DFT results

## Y$_{2}$IrNi$_{3}$Ga$_{4}$ intermetallic [C222], Pt replacing Ni (PtNi) (4-fold site), 1 in 9
GGA-PBEsol results
ΔE$_{sub}$: -0.96 eV

## potassium gold antimonide (K$_{2}$AuSb) [Cmcm], Cd replacing Au (CdAu), 1 in 8
r²SCAN results
remark: doubtful
ΔE$_{sub}$: 1.06 eV

## ZrNiGeAs [P4/nmm], Al replacing Ni (AlNi), 1 in 8
r2SCAN+rVV10 results
ΔE$_{sub}$: -0.10 eV

## NbRh intermetallic [P2/m], Hf replacing Nb (HfNb) (site 1 of 2), 1 in 12
r2SCAN+SOC results
remark: doubtful: it includes the strain energy of another functional's geometry
ΔE$_{sub}$: -0.86 eV

## hafnium tin oxide (HfSnO$_{4}$) [Pmmm], Bi replacing Hf (BiHf) (site 2 of 2), 1 in 4
HSE06 results
remark: doubtful: it includes the strain energy of another functional's geometry
ΔE$_{sub}$: 9.50 eV

## rhombohedral Bi$_{2}$Se$_{3}$, Sc replacing Bi (ScBi), 1 in 14
rVV10 results
ΔE$_{sub}$: -3.01 eV

## ScInO3 [R3], Cd substituting for In (site 1 of 2), 1 in 8
SCAN+rVV10 results
remark: doubtful: it includes the strain energy of another functional's geometry
ΔE$_{sub}$: 3.45 eV

## Hg$_{6}$SSe$_{5}$ [P1], I replacing Se (ISe) (site 5 of 5), 1 in 10
PET-OMat-S+D3(BJ) (machine-learned potential) results
ΔE$_{sub}$: -0.43 eV

## zirconium titanium molybdenum nitride (Zr$_{2}$TiMo$_{3}$N$_{6}$) [P312], O replacing N (ON), 1 in 18
GAM results
remark: doubtful: it includes the strain energy of another functional's geometry
ΔE$_{sub}$: -2.06 eV

## InGa3As4 [Pm], Hg substituting for Ga (site 1 of 3), 1 in 12
PBEsol+D3(BJ) results
remark: doubtful: it includes the strain energy of another functional's geometry
ΔE$_{sub}$: 1.23 eV

## Sc3C2 [R-3c], Lu substituting for Sc, 1 in 18
r2SCAN+SOC results
remark: doubtful: it includes the strain energy of another functional's geometry
ΔE$_{sub}$: 0.22 eV

## Ba$_{3}$Pd$_{2}$Zn$_{4}$ intermetallic [C2/m], Ni replacing Zn (NiZn) (next to 1 Pd and 2 Zn), 1 in 12
r2SCAN+rVV10 results
remark: doubtful: it includes the strain energy of another functional's geometry
ΔE$_{sub}$: 0.49 eV

## CuAl2-type NiTa$_{2}$, As replacing Ni (AsNi), 1 in 8
r²SCAN results
ΔE$_{sub}$: -1.07 eV

## beta-FeSi$_{2}$, Pb replacing Fe (PbFe) (site 1 of 2), 1 in 8
LDA results
remark: doubtful: it includes the strain energy of another functional's geometry
ΔE$_{sub}$: 7.03 eV

## calcium zinc nitride (Ca$_{3}$ZnN) [Pm$\bar{3}$m], O replacing N (ON), 1 in 8
r²SCAN results
remark: doubtful
ΔE$_{sub}$: -3.78 eV

## potassium lithium aluminum hydride (K$_{2}$LiAlH$_{6}$) [Fm$\bar{3}$m], Sr replacing K (SrK), 1 in 8
vdW-DF3-opt2 results
remark: doubtful
ΔE$_{sub}$: 0.23 eV